Calculated properties

GGA-PBEsol run on MnCoPdNi (Pmm2) finished: maximum first-shell bond length around nickel = 2.674 Å
GGA-PBEsol run on Fe2Pt2PdNi3 (Pmm2), -1.5% uniaxial strain along [001] finished: maximum first-shell bond length around nickel = 2.665 Å, mean ε_trans = 0.554 %
GGA-PBE run on Pt5Ni3 (Cmm2), (100) in-plane biaxial strain of +1% finished: maximum first-shell bond length around nickel = 2.879 Å, ε_zz (z normal to the (100) plane) = -0.808 %
GGA-PBEsol run on RuNi3Ge3Si (Pm), (001) in-plane biaxial strain of -1.2% finished: maximum first-shell bond length around nickel = 2.836 Å, ε_zz (z normal to the (001) plane) = 1.195 %
GGA-PBE run on CoNiSi2 (Pmc2_1), P = 9 GPa finished: maximum first-shell bond length around nickel = 2.688 Å, change in cell volume = -4.519 %
GGA-PBEsol run on PtNiGeSi (Pmn2_1) finished: maximum first-shell bond length around nickel = 3.008 Å
GGA-PBEsol run on Fe2Ni2O (Cmmm), -1.5% uniaxial strain along [001] finished: maximum first-shell bond length around nickel = 1.914 Å, mean ε_trans = 0.393 %
GGA-PBE run on NiWO4 (P2/c), -1.2% uniaxial strain along [100] finished: maximum first-shell bond length around nickel = 2.073 Å, mean ε_trans = 0.352 %
GGA-PBE run on PdNi7 (Pmmm), (001) in-plane biaxial strain of +0.75% finished: maximum first-shell bond length around nickel = 2.823 Å, ε_zz (z normal to the (001) plane) = -0.626 %
GGA-PBEsol run on Ni2GeSi (P21/m), +2% biaxial strain in the (001) plane finished: maximum first-shell bond length around nickel = 2.820 Å, ε_zz (z normal to the (001) plane) = -2.183 %
GGA-PBE run on Ir3Ni5Ge2Si6 (Pm), +1% biaxial strain in the (001) plane finished: maximum first-shell bond length around nickel = 2.978 Å, ε_zz (z normal to the (001) plane) = -1.086 %
GGA-PBEsol run on Co3NiSi8 (Pmmm), (001) in-plane biaxial strain of +3% finished: maximum first-shell bond length around nickel = 2.359 Å, ε_zz (z normal to the (001) plane) = -2.583 %
GGA-PBE run on Ni2Ge (Pnma), +1% biaxial strain in the (100) plane finished: maximum first-shell bond length around nickel = 2.818 Å, ε_zz (z normal to the (100) plane) = -1.275 %
GGA-PBEsol run on FeNiB2 (Amm2) finished: maximum first-shell bond length around nickel = 2.132 Å
r²SCAN run on MoPt2-type VNi2 finished: maximum first-shell bond length around nickel = 2.535 Å
GGA-PBE run on Hf2CoNi2Si4 (Imm2), P = 6 GPa finished: maximum first-shell bond length around nickel = 2.801 Å, change in cell volume = -8.858 %